rev-vdW-DF2 predicts that MoGeSi (Cmmm) has a density of states within about 0.2 eV of the Fermi energy of 0.166 states/eV per atom.
optB88-vdW gives CoCu5 (#123) (+0.75% uniaxial strain along [001]) a density of states within about 0.2 eV of the Fermi energy of 0.573 states/eV per atom, a spin polarization P close to the Fermi level of -47.60 % and a highest spin magnetic moment among all atomic sites of 1.580 μB.
LDA (VWN) gives BaAl5 (P6/mmm) (on the lattice of BaGa5) a density of states within about 0.2 eV of the Fermi energy of 0.450 states/eV per atom.
r2SCAN+rVV10 gives Ca3Al4Zn2 (P-62m) (remark: doubtful) a density of states within about 0.2 eV of the Fermi energy of 0.425 states/eV per atom.
LDA (VWN) predicts that Ca2HgNP (#123) has a density of states within about 0.2 eV of the Fermi energy of 0.223 states/eV per atom.
HSE06 gives NiTi3 (#123) (on the lattice of Zr3Ni) a density of states within about 0.2 eV of the Fermi energy of 0.977 states/eV per atom and a mean Fermi speed of 2.601 10⁵ m/s.
rSCAN predicts that AuPt2 (#71) has a density of states within about 0.2 eV of the Fermi energy of 1.288 states/eV per atom and a mean Fermi speed of 3.538 10⁵ m/s.
PBEsol+SOC predicts that FeHfInIr (#216) has a density of states within about 0.2 eV of the Fermi energy of 0.281 states/eV per atom.
rev-vdW-DF2 predicts that tin telluride (#156) has a density of states within about 0.2 eV of the Fermi energy of 0.133 states/eV per atom and a mean Fermi speed of 5.823 10⁵ m/s.
LDA predicts that Cu5Si (Cmmm) has a density of states within about 0.2 eV of the Fermi energy of 0.307 states/eV per atom.
GGA-PBEsol gives Al2PtV (#123) a density of states within about 0.2 eV of the Fermi energy of 0.660 states/eV per atom, a mean Fermi speed of 3.389 10⁵ m/s, an arithmetic mean of the Voigt and Reuss shear moduli of 83.01 GPa, an E_VRH of 215.6 GPa, an elastic stiffness c11 of 280.8 GPa and an elastic stiffness c12 of 122.0 GPa.
r²SCAN gives Bi2LaY (#166) (-0.5% biaxial strain in the (10-10) plane) a density of states within about 0.2 eV of the Fermi energy of 0.106 states/eV per atom, an E_strained − E_unstrained of 0.518 meV per atom and a mean in-plane stress (negative in compression) of -0.484 GPa.
N12 gives BiGaGe2 (#122) (on the lattice of GaGe2Sb) a density of states within about 0.2 eV of the Fermi energy of 0.086 states/eV per atom.
r2SCAN+SOC gives GaSnTi4 (#187) (-4.5% biaxial strain in the (11-20) plane, other dimensions held) a density of states within about 0.2 eV of the Fermi energy of 0.835 states/eV per atom, an E_strained − E_unstrained of 71.80 meV per atom and a mean in-plane stress (negative in compression) of -16.69 GPa.
LDA predicts that CaF6In (#225) has a density of states within about 0.2 eV of the Fermi energy of 1.673 states/eV per atom, an arithmetic mean of the Voigt and Reuss shear moduli of 13.84 GPa, an E_VRH of 38.60 GPa, an elastic stiffness c11 of 147.0 GPa, an elastic stiffness c12 of 17.72 GPa and an elastic stiffness c44 of 0.82 GPa.
r²SCAN gives B2Ru2Tb (#139) (-1.5% uniaxial strain along [110], other dimensions held) a density of states within about 0.2 eV of the Fermi energy of 1.240 states/eV per atom, a spin polarization P close to the Fermi level of -61.99 % and a highest spin magnetic moment among all atomic sites of 6.001 μB.